Within rev-vdW-DF2, Ni(iPr-dad)2 adsorbed on Al/Ni-terminated NiAl(110) precovered with 4.9 C2H5 per nm² (1.64 nm² cell, iPr-dad: 1,4-diisopropyl-1,4-diazabutadiene) (remark: this method missed its lab check on clean surfaces) is found to have an adsorption energy E_ads (negative = bound) of -0.78 eV and an adsorption energy penalty vs. the clean surface (positive = weaker binding) of 0.38 eV.
Within r2SCAN meta-GGA, W (space group Pm-3n, cubic) (A15-type structure, fully relaxed shear deformation in the (001)[110] system) (remark: the structure may change to another form before the highest stress; past the first instability in r2SCAN) is found to have a minimum eigenvalue of the acoustic tensor at 38.5% shear strain of 13.0 GPa.
the second transition state in the aqueous oxidation of the Ge-Ge bond of GeH-Ge at a corner of a ten-atom cage cut from germanium and capped with H, as on a (111) face (a cluster model of germanium) by HO2⁻ (3 further explicit waters, etchant at 1 mol/L, multistep oxidation; at this point: Ge-O forms, Ge-Ge breaks, O-O breaks and H transfer) was studied in B3LYP-D4/C-PCM, where its distance between the central Ge and the leaving Ge equals 2.703 Å, its imaginary-mode frequency νi (magnitude) equals 350 cm⁻¹, its forming Ge–O bond distance equals 2.540 Å and its angle θ between the incipient bond and the bond to the leaving group (LG) equals 43 °.
Within r2SCAN meta-GGA, interstitial O near the interface of amorphous Al2O3 on amorphous In3GaZn2O8 (2.6 Å into the amorphous In3GaZn2O8 from interface 2, bonded to 1 O + 1 Zn at charge +1, bonded to 1 Ga + 1 In + 1 Zn at charge -2) (remark: one site in one model; the glass itself may hold the carrier; its depth differs with its charge; the same calculation in HSE06 missed its lab check) is found to have a Fermi level above the amorphous In3GaZn2O8 VBM at which charge states 0 and -2 have equal formation energy of 0.49 eV.
The band of the Ru-C stretch of C bonded to O and Ru (one mode per cell) at the reacting site after the step W(CO)6 → W(CO)5* + CO* on bare ruthenium (0001) substrate (1.0 nm² surface cell) was studied in GGA-PBEsol (remark: the product may have lower forms), where its mean length of the bonds involved in the stretch equals 1.880 Å.
SiH(NMe2)3 adsorbed on fluorinated bixbyite Y2O3(111), with 3.1 bridging F per nm² (coverage 0.52 per nm², intact) was studied in r2SCAN+rVV10, where its minimum N-Y distance between adsorbate N and surface Y equals 2.61 Å, its minimum H-Y distance between adsorbate H and surface Y equals 2.36 Å, its minimum Si-O distance between adsorbate Si and surface O equals 1.67 Å, its maximum adsorption-induced Si–H bond length change equals 0.231 Å, its maximum adsorption-induced Si–N bond length change equals 0.107 Å and its maximum adsorption-induced C–N bond length change equals 0.019 Å.
A Mn_Si center in sinoite (N2OSi2) (net spin moment: 3 μB for charge 0, 4 μB for charge -1) was studied in HISS (remark: such barriers missed their lab check, and real ones can be far lower), where its classical hole capture barrier at charge -1 from the configuration coordinate diagram equals 0.57 eV and its Marcus-theory energy barrier to hole capture, initial charge -1 equals 0.37 eV.
Within rev-vdW-DF2, the elementary step OCFO* + * → CO2* + F* on Cu(111) (remark: this method missed its lab check) is found to have an Ea from the adsorbed reactant of 0.54 eV.